Relaxed structures from a DFT study of Al on Cd's site at the perfect screw dislocation in CdTe (F-43m)

They can include metastable forms and reference structures, such as a clean host or a free molecule. Learned potentials proposed many of the starting structures, and made any amorphous part.

The defect in the dipole's cell (AlCd287Te288, charge -1), relaxed in r2SCAN:
576
Lattice="24.4714 -22.6404 2.3182 23.7863 22.6404 -2.3204 0 0 18.5481" pbc="T T T"
Cd 33.032 11.849 -0.907
Cd 30.338 8.075 -0.783
Cd 16.944 11.695 -0.83
Te 16.962 14.534 -0.783
Te 22.305 10.816 -0.653
Te 30.349 10.909 -0.722
Te 27.67 7.108 -0.649
Cd 22.294 7.977 -0.641
Cd 24.973 11.787 -0.62
Te 24.968 14.622 -0.479
Cd 19.622 15.502 -0.534
Cd 27.637 15.595 -0.528
Te 27.578 18.425 -0.251
Te 19.587 18.328 -0.219
Cd 22.242 19.327 -0.171
Te 2.29 -0.468 0.21
Te 42.612 -0.537 0.311
Cd 4.947 0.51 0.27
Cd 45.263 0.46 0.262
Cd 30.586 -3.201 0.393
Cd 14.454 -3.311 0.484
Te 10.304 -0.442 0.503
Te 4.897 3.336 0.544
Cd 39.757 4.169 0.777
Cd 7.563 4.283 0.75
Te 7.558 7.118 0.81
Te 36.448 -4.214 0.906
Cd 37.115 0.314 0.858
Te 37.092 3.164 1.044
Te 39.733 7.007 0.967
Cd 36.174 -7.032 1.085
Cd 10.242 8.008 1.091
Cd 34.379 8.036 1.234
Cd 12.921 11.704 1.198
Te 12.941 3.243 1.297
Cd 11.919 -6.965 1.401
Cd 12.923 0.405 1.41
Te 15.604 7.015 1.359
Te 34.369 10.873 1.385
Cd 15.624 4.173 1.543
Te 31.691 7.137 1.521
Te 18.285 10.788 1.51
Te 9.246 -7.952 1.604
Cd 31.675 4.309 1.574
Cd 18.28 7.949 1.565
Cd 28.994 11.833 1.609
Te 11.93 -4.131 1.72
Te 20.984 3.253 1.746
Te 23.648 7.059 1.683
Cd 26.315 8.03 1.671
Te 26.324 10.866 1.693
Cd 20.959 11.736 1.665
Al 38.795 -3.459 1.832
Te 34.489 -0.483 1.815
Te 29.018 3.339 1.775
Cd 23.649 4.224 1.81
Te 20.955 14.572 1.785
Te 28.991 14.668 1.773
Cd 23.621 15.549 1.85
Te 18.351 -0.567 1.864
Cd 6.456 -3.234 1.967
Cd 21.007 0.42 1.994
Cd 29.042 0.514 2.041
Te 26.395 -0.476 2.092
Te 23.567 18.376 2.134
Cd 26.228 19.359 2.095
Te 23.892 -4.264 2.503
Cd 18.522 -3.351 2.531
Cd 26.551 -3.289 2.54
Te 46.539 -0.506 2.588
Te 6.288 -0.444 2.573
Cd 0.943 0.473 2.551
Te 32.029 -4.18 2.686
Cd 41.19 0.262 2.654
Cd 24.017 -18.398 2.823
Cd 23.952 -7.092 2.791
Te 15.87 -4.303 2.81
Cd 34.703 -3.208 2.839
Te 38.653 -1.003 2.784
Cd 8.937 0.529 2.826
Te 21.348 -19.364 2.885
Te 21.288 -8.062 2.86
Te 29.352 -7.97 2.87
Cd 43.732 4.149 2.903
Te 24.001 -15.567 2.958
Cd 26.673 -14.605 2.972
Te 26.677 -11.767 2.951
Cd 21.294 -10.897 2.981
Cd 29.349 -10.81 3.038
Cd 32.028 -7.026 3.014
Te 41.075 3.12 3.047
Cd 18.624 -14.688 3.081
Te 18.623 -11.852 3.145
Cd 15.921 -7.122 3.105
Te 8.918 3.353 3.08
Te 34.7 -11.79 3.265
Cd 35.688 4.204 3.33
Cd 38.392 7.996 3.302
Te 37.408 -8.1 3.422
Te 11.588 7.049 3.435
Cd 13.257 -10.817 3.498
Te 35.716 7.048 3.524
Te 14.27 10.793 3.542
Cd 11.592 4.206 3.584
Te 13.253 -7.979 3.675
Cd 14.273 7.954 3.67
Cd 33.03 11.851 3.723
Te 14.308 -0.658 3.85
Cd 30.338 8.071 3.849
Cd 16.944 11.717 3.823
Cd 40.076 -7.248 3.853
Cd 7.883 -7.022 3.947
Te 16.956 3.204 3.89
Te 33.033 3.347 3.878
Te 19.625 7.015 3.898
Te 30.35 10.905 3.912
Te 16.943 14.557 3.89
Te 40.004 -4.399 4.047
Cd 19.622 4.174 4.046
Te 27.669 7.106 3.986
Cd 22.294 7.978 3.996
Te 22.303 10.816 3.988
Cd 24.972 11.786 4.017
Cd 16.951 0.356 4.136
Cd 33.044 0.528 4.058
Te 25.004 3.297 4.138
Cd 27.665 4.273 4.089
Cd 19.614 15.504 4.106
Cd 27.634 15.595 4.108
Te 7.818 -4.185 4.25
Cd 10.466 -3.179 4.161
Te 24.965 14.621 4.16
Te 22.378 -0.513 4.34
Cd 42.669 -3.348 4.39
Te 30.405 -0.458 4.361
Cd 25.033 0.467 4.387
Te 19.528 18.332 4.384
Te 27.579 18.423 4.391
Cd 22.192 19.313 4.455
Cd 22.532 -3.323 4.8
Te 2.289 -0.47 4.849
Te 19.878 -4.303 4.862
Te 27.939 -4.223 4.871
Cd 45.149 0.408 4.931
Cd 4.946 0.512 4.908
Cd 30.61 -3.252 4.956
Te 42.477 -0.573 5.032
Te 25.359 -19.339 5.131
Te 25.31 -8.022 5.118
Cd 14.453 -3.311 5.119
Te 10.305 -0.442 5.141
Cd 28.025 -18.37 5.185
Cd 19.937 -7.126 5.173
Cd 27.978 -7.055 5.169
Te 4.899 3.337 5.182
Te 28.016 -15.535 5.294
Cd 22.631 -14.671 5.282
Te 22.643 -11.831 5.296
Cd 25.312 -10.86 5.263
Te 36.041 -4.163 5.338
Te 19.961 -15.648 5.384
Cd 30.688 -14.581 5.436
Te 30.694 -11.742 5.373
Te 17.272 -8.072 5.415
Te 33.375 -7.963 5.371
Cd 39.809 4.176 5.398
Cd 7.565 4.288 5.388
Te 7.564 7.123 5.447
Cd 17.274 -10.905 5.471
Cd 33.375 -10.808 5.562
Cd 36.049 -7.003 5.642
Te 39.736 7.018 5.594
Te 37.04 3.437 5.718
Cd 10.249 8.021 5.728
Te 14.593 -11.806 5.788
Cd 12.916 11.794 5.814
Te 12.943 3.241 5.936
Cd 34.368 8.04 5.856
Cd 11.919 -6.965 6.035
Cd 12.924 0.403 6.048
Te 15.611 7.008 6.013
Te 34.366 10.88 6.016
Te 9.246 -7.952 6.237
Cd 15.627 4.167 6.188
Cd 31.677 4.293 6.213
Te 31.69 7.124 6.151
Cd 18.285 7.954 6.206
Te 18.287 10.794 6.155
Cd 28.995 11.837 6.241
Cd 36.636 0.796 6.326
Te 23.649 7.059 6.32
Cd 26.316 8.03 6.306
Te 26.326 10.866 6.328
Cd 20.959 11.743 6.306
Te 11.93 -4.131 6.355
Cd 38.555 -3.307 6.405
Te 20.983 3.254 6.382
Te 29.017 3.331 6.407
Cd 23.647 4.224 6.444
Te 20.949 14.58 6.427
Te 28.993 14.671 6.407
Te 18.349 -0.566 6.5
Te 34.21 -0.515 6.51
Cd 23.616 15.551 6.488
Cd 6.457 -3.235 6.605
Cd 21.005 0.421 6.628
Te 26.392 -0.478 6.721
Cd 29.045 0.505 6.658
Cd 26.208 19.356 6.728
Te 23.542 18.378 6.759
Te 23.892 -4.266 7.131
Cd 18.518 -3.351 7.161
Cd 26.554 -3.29 7.155
Te 46.523 -0.516 7.219
Te 6.289 -0.444 7.209
Cd 0.928 0.466 7.182
Te 31.932 -4.2 7.348
Cd 23.951 -7.093 7.423
Te 15.867 -4.302 7.444
Cd 41.086 0.386 7.394
Te 21.325 -19.4 7.52
Cd 23.995 -18.423 7.458
Te 21.287 -8.062 7.494
Te 29.325 -7.987 7.511
Cd 34.595 -3.251 7.548
Cd 8.937 0.532 7.463
Te 23.987 -15.588 7.595
Cd 26.658 -14.621 7.609
Te 26.662 -11.783 7.589
Cd 21.297 -10.896 7.614
Cd 18.627 -14.679 7.711
Cd 29.333 -10.825 7.676
Cd 15.921 -7.121 7.74
Cd 31.999 -7.041 7.658
Te 41.093 3.216 7.707
Te 8.92 3.357 7.717
Te 18.624 -11.844 7.778
Te 38.451 -0.674 7.764
Te 34.711 -11.776 7.903
Cd 38.41 8.012 7.939
Te 37.39 -8.004 7.987
Cd 13.255 -10.815 8.132
Cd 35.667 4.351 8.096
Te 11.591 7.057 8.071
Cd 11.595 4.213 8.22
Te 35.702 7.159 8.194
Te 14.258 10.833 8.159
Te 13.253 -7.977 8.31
Cd 14.267 7.991 8.3
Cd 33.032 11.853 8.358
Cd 40.051 -7.11 8.503
Te 14.312 -0.656 8.489
Te 16.962 3.203 8.533
Te 33.025 3.369 8.531
Te 19.629 7.017 8.538
Cd 30.337 8.081 8.472
Te 30.351 10.914 8.544
Cd 16.934 11.748 8.454
Te 16.924 14.588 8.514
Cd 7.885 -7.02 8.582
Te 27.672 7.105 8.619
Cd 22.299 7.978 8.635
Te 22.308 10.817 8.624
Te 40.002 -4.275 8.725
Cd 19.628 4.177 8.686
Cd 27.663 4.271 8.72
Cd 24.977 11.787 8.654
Cd 19.598 15.519 8.742
Cd 27.638 15.594 8.744
Cd 10.47 -3.176 8.798
Cd 16.957 0.354 8.777
Cd 32.941 0.549 8.827
Te 25.002 3.297 8.772
Te 24.969 14.622 8.793
Te 7.823 -4.183 8.885
Cd 42.668 -3.344 9.039
Te 22.375 -0.514 8.973
Te 30.326 -0.457 9.033
Cd 25.031 0.468 9.015
Te 19.527 18.346 9.035
Te 27.578 18.424 9.018
Cd 22.193 19.319 9.096
Cd 22.521 -3.324 9.421
Te 19.869 -4.303 9.494
Te 27.889 -4.232 9.511
Te 2.283 -0.471 9.479
Cd 4.941 0.509 9.542
Cd 30.546 -3.249 9.615
Cd 45.16 0.425 9.562
Te 42.493 -0.554 9.66
Te 25.351 -19.346 9.765
Cd 28.017 -18.375 9.82
Te 25.295 -8.027 9.756
Cd 19.94 -7.126 9.809
Cd 27.96 -7.062 9.808
Cd 14.458 -3.309 9.758
Te 10.31 -0.438 9.775
Te 4.897 3.336 9.817
Cd 19.986 -18.46 9.86
Te 28.012 -15.54 9.93
Cd 22.638 -14.662 9.92
Te 22.641 -11.826 9.933
Cd 25.31 -10.863 9.902
Te 36.086 -4.169 9.919
Te 19.966 -15.624 10.019
Te 30.69 -11.747 10.009
Te 33.367 -7.966 10.006
Cd 7.563 4.288 10.024
Cd 30.685 -14.586 10.071
Cd 17.281 -10.896 10.107
Te 17.274 -8.065 10.052
Cd 39.747 4.202 10.05
Te 7.563 7.124 10.083
Cd 33.37 -10.812 10.197
Cd 37.032 0.434 10.211
Te 39.732 7.037 10.24
Cd 36.041 -7.011 10.259
Te 37.06 3.272 10.305
Te 14.599 -11.79 10.422
Cd 10.249 8.021 10.364
Cd 12.914 11.811 10.447
Cd 34.355 8.088 10.547
Te 12.945 3.249 10.572
Te 15.608 7.025 10.639
Cd 11.921 -6.962 10.671
Cd 12.928 0.41 10.684
Te 34.365 10.917 10.67
Cd 15.627 4.181 10.82
Cd 31.651 4.343 10.832
Te 31.676 7.167 10.791
Cd 18.282 7.969 10.838
Te 18.281 10.81 10.783
Te 9.248 -7.948 10.874
Cd 26.324 8.028 10.942
Cd 20.958 11.747 10.937
Cd 29.001 11.832 10.882
Te 11.934 -4.128 10.992
Te 20.991 3.25 11.02
Te 29.005 3.348 11.049
Te 23.656 7.057 10.957
Te 26.331 10.865 10.965
Te 28.996 14.668 11.044
Cd 38.63 -3.334 11.106
Te 18.357 -0.567 11.141
Te 34.41 -0.426 11.086
Cd 23.656 4.221 11.087
Te 20.95 14.583 11.052
Cd 23.619 15.551 11.12
Cd 6.457 -3.235 11.239
Cd 21.014 0.417 11.269
Cd 28.999 0.525 11.329
Te 26.36 -0.471 11.37
Te 23.559 18.379 11.389
Cd 26.224 19.359 11.36
Te 23.849 -4.274 11.766
Cd 18.529 -3.351 11.804
Cd 26.494 -3.285 11.776
Te 46.53 -0.509 11.85
Te 6.295 -0.443 11.84
Cd 0.934 0.471 11.816
Te 31.922 -4.188 11.974
Cd 34.565 -3.17 12.029
Cd 41.124 0.383 12.026
Cd 24.006 -18.416 12.098
Te 21.282 -8.063 12.134
Te 29.325 -7.983 12.146
Cd 23.947 -7.099 12.066
Te 15.874 -4.297 12.084
Cd 8.942 0.535 12.097
Te 21.337 -19.386 12.161
Te 23.994 -15.582 12.232
Cd 26.664 -14.617 12.247
Te 26.665 -11.779 12.227
Cd 21.294 -10.896 12.254
Cd 29.337 -10.822 12.313
Cd 31.995 -7.03 12.288
Te 38.482 -0.661 12.325
Te 41.09 3.22 12.331
Cd 18.628 -14.677 12.353
Te 18.622 -11.842 12.417
Cd 15.926 -7.116 12.379
Te 8.921 3.36 12.353
Te 34.713 -11.775 12.537
Te 37.379 -7.984 12.623
Cd 38.397 8.019 12.584
Cd 35.717 4.255 12.66
Te 11.592 7.063 12.709
Cd 13.263 -10.805 12.771
Te 35.717 7.091 12.813
Te 14.261 10.84 12.788
Te 13.257 -7.968 12.948
Cd 11.595 4.218 12.856
Cd 14.269 7.996 12.932
Cd 33.03 11.861 13.02
Te 14.311 -0.656 13.125
Te 33.024 3.437 13.134
Cd 30.339 8.078 13.137
Cd 16.938 11.749 13.094
Cd 40.052 -7.126 13.153
Cd 7.888 -7.023 13.22
Te 16.96 3.205 13.163
Te 19.631 7.014 13.162
Te 30.351 10.913 13.192
Te 16.936 14.591 13.165
Cd 32.997 0.633 13.335
Cd 19.627 4.173 13.317
Te 27.671 7.112 13.265
Cd 22.3 7.98 13.267
Te 22.308 10.818 13.255
Cd 24.977 11.787 13.287
Cd 10.469 -3.178 13.434
Cd 16.955 0.356 13.411
Te 25.009 3.298 13.419
Cd 27.669 4.28 13.373
Te 24.97 14.623 13.427
Cd 19.615 15.512 13.378
Cd 27.639 15.595 13.379
Te 39.984 -4.301 13.476
Te 7.821 -4.184 13.521
Te 22.376 -0.513 13.623
Te 30.388 -0.434 13.637
Cd 42.652 -3.348 13.688
Cd 25.029 0.47 13.682
Te 19.559 18.34 13.661
Te 27.58 18.424 13.656
Cd 22.222 19.321 13.727
Te 19.877 -4.301 14.14
Te 27.82 -4.242 14.13
Cd 22.531 -3.322 14.083
Te 2.302 -0.468 14.105
Cd 30.44 -3.238 14.184
Cd 45.177 0.432 14.195
Cd 4.958 0.515 14.175
Te 42.516 -0.556 14.294
Te 25.358 -19.342 14.406
Te 25.3 -8.026 14.398
Cd 19.939 -7.124 14.45
Cd 14.458 -3.308 14.396
Te 10.306 -0.44 14.412
Cd 19.977 -18.456 14.497
Cd 28.024 -18.371 14.458
Cd 25.312 -10.861 14.54
Cd 27.971 -7.07 14.452
Te 36.085 -4.134 14.48
Te 4.904 3.342 14.455
Te 28.017 -15.536 14.568
Cd 22.643 -14.66 14.557
Te 22.643 -11.823 14.571
Te 30.693 -11.741 14.648
Te 33.371 -7.969 14.63
Te 19.971 -15.619 14.658
Cd 30.689 -14.58 14.708
Cd 17.28 -10.896 14.747
Te 17.274 -8.064 14.691
Cd 37.123 0.439 14.694
Cd 39.761 4.204 14.68
Cd 7.569 4.295 14.662
Te 7.569 7.132 14.72
Cd 33.378 -10.819 14.834
Cd 36.023 -6.975 14.892
Te 37.076 3.269 14.93
Te 39.737 7.039 14.875
Cd 10.254 8.032 15.004
Te 14.597 -11.786 15.064
Cd 12.926 11.823 15.076
Te 12.943 3.245 15.207
Cd 34.381 8.033 15.169
Cd 11.922 -6.962 15.312
Cd 12.924 0.407 15.32
Te 15.609 7.016 15.268
Te 34.371 10.874 15.306
Te 31.692 7.139 15.44
Te 18.293 10.785 15.407
Te 9.247 -7.942 15.519
Cd 15.625 4.174 15.453
Cd 31.688 4.307 15.503
Cd 18.286 7.946 15.468
Cd 28.995 11.837 15.522
Te 11.933 -4.128 15.63
Te 23.649 7.061 15.594
Cd 26.316 8.033 15.585
Te 26.325 10.868 15.604
Cd 20.962 11.741 15.573
Te 34.421 -0.189 15.664
Te 20.985 3.253 15.657
Te 29.026 3.344 15.692
Cd 23.649 4.226 15.723
Te 20.961 14.578 15.69
Te 28.992 14.671 15.684
Cd 38.576 -3.268 15.804
Te 18.351 -0.567 15.778
Cd 23.627 15.551 15.758
Cd 6.459 -3.235 15.875
Cd 34.089 -2.921 15.914
Cd 21.005 0.42 15.911
Cd 29.056 0.52 15.949
Te 26.406 -0.47 16.012
Te 23.563 18.38 16.032
Cd 26.226 19.361 15.999
Te 23.886 -4.261 16.42
Cd 18.523 -3.352 16.444
Cd 0.972 0.481 16.444
Cd 26.544 -3.279 16.466
Te 46.573 -0.505 16.465
Te 6.289 -0.444 16.481
Te 31.77 -4.226 16.563
Cd 41.121 0.375 16.641
Cd 24.007 -18.412 16.735
Cd 23.952 -7.088 16.705
Te 15.871 -4.302 16.723
Cd 8.938 0.531 16.736
Te 21.338 -19.381 16.796
Te 21.288 -8.057 16.772
Te 29.346 -7.976 16.792
Te 23.998 -15.577 16.87
Cd 26.668 -14.612 16.885
Te 26.67 -11.774 16.865
Cd 21.298 -10.89 16.892
Cd 32.043 -7.078 16.941
Te 38.463 -0.621 16.906
Cd 18.631 -14.672 16.991
Cd 29.341 -10.816 16.955
Cd 15.923 -7.121 17.019
Te 41.091 3.214 16.966
Te 8.919 3.355 16.99
Te 18.626 -11.838 17.055
Te 34.722 -11.761 17.178
Te 37.387 -7.966 17.25
Cd 38.397 7.997 17.223
Cd 35.745 4.194 17.32
Te 11.589 7.054 17.345
Cd 13.257 -10.814 17.414
Te 14.257 10.821 17.418
Cd 11.594 4.21 17.492
Te 35.727 7.039 17.453
Te 13.254 -7.976 17.588
Cd 14.268 7.979 17.562
Cd 40.051 -7.128 17.802
Te 14.307 -0.658 17.761
Te 16.957 3.203 17.799
Te 33.054 3.368 17.809
Te 19.625 7.014 17.805
Cd 7.883 -7.018 17.863
Cd 16.951 0.355 18.049
Cd 19.623 4.174 17.957
Cd 27.666 4.275 18.003
Cd 10.469 -3.179 18.072
Cd 33.056 0.551 18.116
Te 25.005 3.299 18.051
Te 40.09 -4.261 18.154
Te 7.819 -4.181 18.161
Cd 42.782 -3.323 18.337
Te 22.382 -0.512 18.254
Te 30.415 -0.433 18.291
Cd 25.038 0.47 18.304
Cd 22.53 -3.321 18.719
Te 19.877 -4.302 18.777
Te 27.93 -4.213 18.799
Te 25.366 -19.333 19.042
Te 25.312 -8.014 19.032
Cd 19.977 -18.458 19.132
Cd 28.031 -18.36 19.094
Cd 19.938 -7.126 19.088
Cd 27.979 -7.046 19.089
Te 28.027 -15.525 19.205
Cd 22.643 -14.655 19.192
Te 22.648 -11.817 19.208
Cd 25.317 -10.851 19.177
Te 19.973 -15.62 19.295
Cd 30.7 -14.565 19.345
Te 30.715 -11.724 19.283
Te 17.273 -8.072 19.329
Te 33.453 -7.919 19.291
Cd 17.277 -10.905 19.386
Cd 33.395 -10.771 19.47
Te 14.596 -11.805 19.703
